Computed values

Within DFT-PBE, VNbTiN₃ [P3m1] (under biaxial strain of +1.6% in the (11-20) plane, other dimensions fixed) is found to have a density of states within about 0.2 eV of the Fermi level of 0.487 states/eV per atom, an energy relative to the unstrained cell of 11.48 meV/atom and a mean in-plane stress, positive in tension of 11.45 GPa.
GaBNSb [Pmm2] was studied in DFT-r2SCAN, where its density of states within about 0.2 eV of the Fermi level equals 0.284 states/eV per atom.
ordered Ta₀.₇₅Nb₀.₂₅Ru [Pmmm] was studied in DFT-PBEsol, where its density of states within about 0.2 eV of the Fermi level equals 0.842 states/eV per atom.
BiSnBr [P3m1] was studied in PBE+D3(BJ) (remark: doubtful), where its density of states within about 0.2 eV of the Fermi level equals 0.443 states/eV per atom.
Within DFT (LDA), SnPbPF [Amm2] is found to have a density of states within about 0.2 eV of the Fermi level of 0.256 states/eV per atom and a mean Fermi velocity of 5.324 10⁵ m/s.
Within DFT-PBE, η2-CuAl is found to have a density of states within about 0.2 eV of the Fermi level of 0.205 states/eV per atom.
Within WC, NiCo₃Si₄ [R3] ((0001) biaxial strain, ε = +1.5%) is found to have a density of states within about 0.2 eV of the Fermi level of 0.397 states/eV per atom, an energy relative to the unstrained cell of 6.323 meV/atom and a mean in-plane stress, positive in tension of 6.094 GPa.
NbP [F-43m] was studied in DFT-r2SCAN, where its density of states within about 0.2 eV of the Fermi level equals 1.053 states/eV per atom, its mean Fermi velocity equals 3.100 10⁵ m/s and its energy relative to the I41md structure equals 934.3 meV/atom.
Mo₂BiTlO₆ [Pmm2] was studied in DFT (LDA), where its density of states within about 0.2 eV of the Fermi level equals 0.305 states/eV per atom.
Within DFT-PBE, Ni₂LaGe₂ [I4/mmm] is found to have a density of states within about 0.2 eV of the Fermi level of 0.797 states/eV per atom.
An isolated sheet of NbSSe (in the MoSSe lattice) was studied in DFT-PBE, where its density of states within about 0.2 eV of the Fermi level equals 0.924 states/eV per atom.
Within DFT-PBE, CoPtB₂ [P2₁/m] (in the FeCoB₂ lattice) is found to have a density of states within about 0.2 eV of the Fermi level of 0.523 states/eV per atom.
ordered LiGaS₀.₅Se₁.₅ [P3m1] was studied in r2SCAN+D4 (remark: doubtful), where its density of states within about 0.2 eV of the Fermi level equals 0.049 states/eV per atom.
Ga₂CrMn [Fm-3m] was studied in DFT-PBE, where its density of states within about 0.2 eV of the Fermi level equals 0.630 states/eV per atom, its mean Fermi velocity equals 3.284 10⁵ m/s, its spin polarisation near the Fermi level equals -57.42 % and its largest spin moment on one atom equals 2.159 μB.
TaTiBa₂O₆ [P4/mmm] was studied in MS2, where its density of states within about 0.2 eV of the Fermi level equals 0.225 states/eV per atom.
Within DFT-PBE, Zr5TaC4 [P3m1] (at 3 GPa) is found to have a density of states within about 0.2 eV of the Fermi level of 0.523 states/eV per atom.
Zr₂MoN₃ [P-3m1] was studied in AM05, where its density of states within about 0.2 eV of the Fermi level equals 0.516 states/eV per atom.
β-AlLi (7.5 GPa) was studied in DFT (LDA), where its density of states within about 0.2 eV of the Fermi level equals 0.157 states/eV per atom and its mean Fermi velocity equals 5.188 10⁵ m/s.
Within DFT-r2SCAN, TiGeSi [F222] (+3% uniaxial strain along [001]) is found to have a density of states within about 0.2 eV of the Fermi level of 0.377 states/eV per atom.
W₃ZrSi₂Ge₂ [Pmm2] (in the ZrTi₃Si₂Ge₂ lattice) was studied in optB88-vdW, where its density of states within about 0.2 eV of the Fermi level equals 0.705 states/eV per atom.
Within DFT-r2SCAN, Fe₂ZrC [Fm-3m] (remark: doubtful) is found to have a density of states within about 0.2 eV of the Fermi level of 0.038 states/eV per atom.
Within DFT-PBE, Hf₂CN [P4/mmm] is found to have a density of states within about 0.2 eV of the Fermi level of 0.220 states/eV per atom and a mean Fermi velocity of 9.014 10⁵ m/s.
Ir₃LaSi₂ [P6/mmm] was studied in DFT-r2SCAN (remark: doubtful), where its density of states within about 0.2 eV of the Fermi level equals 0.291 states/eV per atom.
Ta2NbSi6 [C222] (+2.4% uniaxial strain along [010]) was studied in DFT-r2SCAN, where its density of states within about 0.2 eV of the Fermi level equals 0.317 states/eV per atom.
Within AM05, YAuO3 [R32] is found to have a density of states within about 0.2 eV of the Fermi level of 0.839 states/eV per atom.
Cu₂SrAs₂ [P-3m1] ((0001) biaxial strain, ε = -1.2%) was studied in optB88-vdW, where its density of states within about 0.2 eV of the Fermi level equals 0.609 states/eV per atom.
FeCoPtNi [Pmmm] (+2% uniaxial strain along [010], other dimensions held) was studied in DFT (LDA), where its density of states within about 0.2 eV of the Fermi level equals 0.754 states/eV per atom, its spin polarisation near the Fermi level equals -37.70 %, its largest spin moment on one atom equals 2.842 μB, its energy relative to the unstrained cell equals 4.548 meV/atom and its uniaxial stress, positive in tension equals 6.369 GPa.
ZrTaGe2 [Pmmm] was studied in PBEsol+SOC, where its density of states within about 0.2 eV of the Fermi level equals 0.518 states/eV per atom.
Mo₄Ti [R-3m] (4 GPa) was studied in PW91, where its density of states within about 0.2 eV of the Fermi level equals 0.895 states/eV per atom.
NiAs-type CrTe was studied in WC, where its density of states within about 0.2 eV of the Fermi level equals 0.734 states/eV per atom, its mean Fermi velocity equals 3.635 10⁵ m/s, its spin polarisation near the Fermi level equals 41.66 % and its largest spin moment on one atom equals 3.156 μB. When it is measured, the ordered moment is 2.45 μB (NiAs type, for Cr).
AsS [P6₃/mmc] was studied in r2SCAN+rVV10, where its density of states within about 0.2 eV of the Fermi level equals 0.433 states/eV per atom and its mean Fermi velocity equals 9.434 10⁵ m/s.
Al₆NbMo [C2/m] was studied in DFT-PBE, where its density of states within about 0.2 eV of the Fermi level equals 0.410 states/eV per atom.